Simulation summary

PBEsol predicts that orthorhombic CoAuSn8 (#21) has a density of states N(E) averaged over approximately EF ± 0.2 eV of 0.385 states/eV per atom. r²SCAN predicts that monoclinic CuCr2S2Te2 (#8) (-2.25% biaxial strain in the (100) plane) has a computed bandgap energy of 0.00 eV. PW91 predicts that CeMg (Pm-3m) (remark: without LO-TO splitting) has a highest optical phonon frequency at Γ of 215 cm^-1. PBEsol gives tetragonal MgZnO2 (#141) (+1% uniaxial strain along [100]) a lowest q = 0 optical phonon frequency ν_opt (minus sign if imaginary) of 152.3 cm^-1, a ⟨ε∞⟩ of 4.197 and a direction-averaged n(0) of 2.049. rev-vdW-DF2 gives trigonal MnSnN2 (#156) (+0.75% biaxial strain in the (0001) plane) a density of states N(E) averaged over approximately EF ± 0.2 eV of 0.441 states/eV per atom, a spin polarisation near the Fermi level of -8.56 %, a largest on-site spin moment of 2.295 Bohr magnetons, a strain energy per atom of 1.163 meV/atom and a mean in-plane stress σ∥ (positive = tensile) of 1.877 GPa. PBEsol predicts that TaNbO5 (Pm) (+2.4% biaxial strain in the (001) plane, other dimensions held) has a mean nearest-neighbour distance of 1.955 Å, a minimum distance from Ta to its nearest neighbors of 1.947 Å and a maximum distance from Ta to its first-shell neighbors of 2.152 Å. SevenNet-0 (machine-learned potential) gives monoclinic TaNb5C3N3 (#8) a VRH shear modulus G of 113.0 GPa and a Young's modulus (Voigt–Reuss–Hill average) of 300.7 GPa. PBEsol predicts that tetragonal TiSF2 (#123) (on the lattice of HfSF2) has a C33 of 158.0 GPa, a C44 of 33.22 GPa, a ν (Hill average) of 0.144, a longitudinal wave speed cL in a polycrystal of 6.334 km/s, a polycrystalline transverse sound velocity of 4.085 km/s and a θD from the mean sound velocity of 487.6 K.